DFT results

| Formula | Symmetry | Case | Functional | Remark | Result |
|---|---|---|---|---|---|
| gas-phase reaction AlBr3 → AlBr2 + Br | - | - | r²SCAN-D4//PBE0-D3(BJ) | not checked against measurements | bond dissociation enthalpy at 298 K 399.0 kJ/mol |
| isolated system of one neutral strontium atom and one neutral silver atom | - | lowest electronic state located, positive if the negative end points away from Ag | scalar-relativistic r²SCAN | - | dipole moment (2.2 Å apart) -1.82 D; dipole moment (2.4 Å apart) -2.10 D; dipole moment (2.6 Å apart) -2.44 D |
| acetic acid adsorbed on α-cristobalite SiO2(101) with 4.9 F per nm² | - | undissociated, 0.61 molecules/nm² | r²SCAN+rVV10 | - | shortest hydrogen bond (O-H···F, from the adsorbate's H to the acceptor) 2.00 Å; largest change in C-O bond length on adsorption -0.014 Å; largest change in O-H bond length on adsorption 0.003 Å; largest change in C-C bond length on adsorption -0.003 Å |
| CH3C(O)OOH + Si(OH)2(GeH3)2 → CH3COOH + Si(OH)2(GeH3)(OGeH3) (in water) | - | 1 M undissociated species in pure water, implicit solvent only | PBE0-D3(BJ)/SMD//B3LYP-D4 | checked against only a few measurements | Gibbs energy of reaction at 25 °C -450.2 kJ/mol |
| decomposition of adsorbed PO to O and P adatoms over Ru/Si-terminated RuSi(110) (CsCl prototype) | - | - | harmonic transition-state theory on optB88-vdW//rev-vdW-DF2 | the same calculation in rev-vdW-DF2 missed its lab check on barriers | log10 of the forward rate constant in s⁻¹ (200 °C) 2.5; log10 of the forward rate constant in s⁻¹ (300 °C) 4.4; log10 of the forward rate constant in s⁻¹ (400 °C) 5.7; log10 of the backward rate constant in s⁻¹ (300 °C, per site at unit coverages) 4.8 |
| low-density non-crystalline InGaZnO4 (mass density 5.24 g/cm³) | - | O atom (bonded to 2 In and 1 Ga at 1.85 to 2.06 Å), sample 2, generated by quenching, no defect introduced | r²SCAN with semicore states | such values missed their lab check; a learned potential made the glass | quadrupole coupling C_Q of ¹⁷O 5.13 MHz |
| bare tungsten(110) | - | 1-hexyne adsorbed, surface cell area 1.13 nm², p = 10 Pa | transition-state theory on optB88-vdW//r²SCAN+rVV10 | not checked against measurements | log10 of the equilibrium fractional coverage by the intact molecule, ignoring reactions (250 °C) 0.0 |
| cubic Al | Fm-3m, no. 225 | shear plane (111), shear direction [11-2], remaining stresses zero | r2SCAN meta-GGA | past the first instability in r2SCAN | volume change (at 17.5% shear strain) 1.5 %; volume change (at 19% shear strain) 1.7 %; volume change (at 21% shear strain) 1.9 %; volume change (at 24.5% shear strain) 2.3 % |
| a-Al2O3/a-InGaZnO4 stack | - | Al atom (bonded to 3 O at 1.74 to 1.80 Å and 1 N at 1.78 Å; bonded to the added N; 0.5 Å into the amorphous Al2O3 from the interface) at an O vacancy with added N (charge -1; 0.1 Å into the amorphous InGaZnO4 from the interface) in a stack | PBEsol ΔSCF on HSE06 geometries | atoms' shifts narrowly missed their lab check; one small model of the interface; includes a wider rearrangement of the stack; the frozen core made Al's shifts 12% off in test molecules | core-level Al 2p binding-energy shift (relative to the same atom without the defect) -0.64 eV; initial-state part of the Al 2p shift (relative to the same atom without the defect) -0.47 eV; final-state (screening) part of the Al 2p shift (relative to the same atom without the defect) -0.17 eV |
| zircon (ZrSiO4) | - | Er(Zr) | DD-RSH-CAM | a lower state may be missing; a charge may not be stable; this method missed its lab check; 4f levels left out | transition level above valence band (0/-1) 1.43 eV; transition level below conduction band (0/-1) 6.55 eV |
| addition RuO4(g) + H2(g) → RuH(O)3(OH)(g) | - | - | ωB97M-V//ωB97X-D3(BJ) | not checked against measurements; a species has a lower, rearranged form | reaction enthalpy at 298 K 36.6 kJ/mol; Gibbs energy of reaction at 100 °C and 1 bar 73.3 kJ/mol; Gibbs energy of reaction at 200 °C and 1 bar 83.5 kJ/mol; Gibbs energy of reaction at 300 °C and 1 bar 93.9 kJ/mol; Gibbs energy of reaction at 400 °C and 1 bar 104.3 kJ/mol |
| TiN(100) (clean surface) | - | reaction InCp → C5H4In* + H* (by C-H scission, with the H going to the surface's N; InCp = (cyclopentadienyl)indium), surface cell area 1.16 nm², p = 10 Pa | transition-state theory on rev-vdW-DF2//r²SCAN+rVV10 | this method missed its lab check on sticking probabilities; its electronic state is in doubt; with estimated vibrations | log10 of the rate constant of the reaction from the adsorbed state in s⁻¹ (250 °C) 1.4 |